[LDA] As1 Si1 Ta1(100) surface (space group P4/nmm), 7.0 Å film (remark: doubtful: it includes the strain energy of another functional's geometry): surface energy = 2.24 J/m²
[PBE+rVV10L] Au1 Ga1 Li2(110) surface (space group F-43m), 8.7 Å film (remark: doubtful: it includes the strain energy of another functional's geometry): surface energy = 0.96 J/m²
[PBE] covellite cupric sulfide(0001) surface, 13.7 Å film: surface energy = 0.56 J/m²
[SevenNet-l3i5 (machine-learned potential)] titanium(IV) oxide(B) (space group C2/m), (001) face, 19.0 Å film: surface energy = 0.43 J/m²; vs measured: TiO2 (rutile, P42/mnm): mean surface energy = 2.2 J/m² (calorimetry)
[Stillinger-Weber (force field)] zinc(II) sulfide (ZnS) (space group P42/mnm), (001) face, 15.2 Å film: surface energy = 1.08 J/m²
[CHGNet 0.3.0 (machine-learned potential)] magnesium metasilicate (MgSiO3) (space group Pnma), (001) face, 7.2 Å film: surface energy = 0.98 J/m²
[non-SCC DFTB (tight binding)] stishovite (silicon(IV) oxide) (space group P42/mnm), (100) face, 8.4 Å film: surface energy = 0.87 J/m²; vs measured: SiO2 (phase not stated): mean surface energy = 0.287 J/m² (surface free energy in vacuo)
[PBE+D3] Al2 Ga2 In1 Sb5(100) surface (space group Imm2), 4.5 Å film (remark: doubtful: it includes the strain energy of another functional's geometry): surface energy = 0.52 J/m²
[PET-MAD-S 1.6 (machine-learned potential)] Zr2Ti2NbN5 (space group C2/m), (100) surface, 13.6 Å film: surface energy = 2.78 J/m²
[PET-OMat-S (machine-learned potential)] orthorhombic zinc silicon nitride(010) surface (space group Pna21), 9.4 Å film: surface energy = 1.95 J/m²
[SevenNet-0 (machine-learned potential)] aluminium (Al), (111) face, 20.9 Å film: surface energy = 0.59 J/m²; vs measured: Al (Fm-3m): mean surface energy = 1.14 J/m² (at 23-32% of melting temperature, possibly oxidized surface, void annealing)
[revPBE] lanthanum orthotantalate (LaTaO4) (space group C2/m), (110) face, 7.7 Å film (remark: doubtful: it includes the strain energy of another functional's geometry): surface energy = 0.23 J/m²
[PW91] Pb2SSe (space group P4/nmm), (100) surface, 8.6 Å film (remark: doubtful: it includes the strain energy of another functional's geometry): surface energy = 0.24 J/m²
[PBE] disodium acetylide (NaC) (space group I41/acd), (110) face, 9.6 Å film: surface energy = 0.42 J/m²
[SevenNet-l3i5 (machine-learned potential)] As2 Ga1 In2 Sb1(11-20) surface (space group P3m1), 8.8 Å film: surface energy = 0.40 J/m²
[PBEsol] copper monoxide (CuO) (space group P42/mmc), (101) face, 10.1 Å film: surface energy = 0.76 J/m²
[PBE] fluorite CdF2 (space group Fm-3m), (110) surface, 9.7 Å film: surface energy = 0.51 J/m²
[MACE-MPA-0 (machine-learned potential)] C1 N1 Nb1 Ti1(11-20) surface (space group R3m), 6.2 Å film: surface energy = 2.55 J/m²
[LDA] Ge1 Si1 Zr1(110) surface (space group F222), 8.9 Å film: surface energy = 2.17 J/m²
[optB86b-vdW] PtAgCuZn (space group Pmm2), (110) surface, 4.5 Å film (remark: doubtful: it includes the strain energy of another functional's geometry): surface energy = 1.31 J/m²
[PBE] rutile iridium(IV) oxide(100) surface, 11.4 Å film: surface energy = 1.90 J/m²
[PBEsol] rutile GeO2 (space group P42/mnm), (001) surface, 4.4 Å film (remark: doubtful: it includes the strain energy of another functional's geometry): surface energy = 2.43 J/m²
[PET-OMat-S (machine-learned potential)] Ni3 Sn4(001) surface (space group C2/m), 10.0 Å film: surface energy = 0.84 J/m²
[PBEsol] Ga1 In1 N1 Sb1(11-20) surface (space group P3m1), 3.9 Å film: surface energy = 0.25 J/m²